monoclinic Bi<sub>2</sub>ScS<sub>4</sub>Cl (#12) / HSE06 / calculated band gap E<sub>g</sub>: 2.5 eV
monoclinic V<sub>2</sub>Se<sub>3</sub>SH<sub>2</sub> (#6) / HSE06+D3(BJ) / calculated band gap E<sub>g</sub>: 1.4 eV